DFT results

Q: What does DFT-PBEsol give for Cu3 La2 Ru1 (R3̄m, #166)?
A: The resistivity times mean free path, ρλ (in the basal plane) is 12.06 10⁻¹⁶ Ω m², the resistivity times mean free path, ρλ (along c) is 18.84 10⁻¹⁶ Ω m², the Poisson's ratio (Hill average) is 0.386, the longitudinal speed of sound in a polycrystal is 3.974 km/s, the transverse speed of sound in a polycrystal is 1.712 km/s and the elastic Debye temperature is 222.3 K.

Q: What does DFT-PBEsol give for Ba1 Mg1 Pd1 Sr1 (R3m, #160)?
A: The resistivity times mean free path, ρλ (in the basal plane) is 28.16 10⁻¹⁶ Ω m², the resistivity times mean free path, ρλ (along c) is 37.14 10⁻¹⁶ Ω m², the Poisson's ratio (Hill average) is 0.360, the longitudinal speed of sound in a polycrystal is 2.579 km/s, the transverse speed of sound in a polycrystal is 1.205 km/s and the elastic Debye temperature is 121.8 K.

Q: What does DFT-r2SCAN give for Cu1 Zn1 Zr1 (P6̄m2, #187) (lattice parameters set to ZrAuCu values)?
A: The resistivity times mean free path, ρλ (in the basal plane) is 20.50 10⁻¹⁶ Ω m² and the resistivity times mean free path, ρλ (along c) is 5.738 10⁻¹⁶ Ω m².

Q: What does DFT-r2SCAN give for Al1 Y1 Zn2 (R3̄m, #166) (lattice parameters set to YPd₂Al values)?
A: The resistivity times mean free path, ρλ (in the basal plane) is 15.72 10⁻¹⁶ Ω m² and the resistivity times mean free path, ρλ (along c) is 10.27 10⁻¹⁶ Ω m².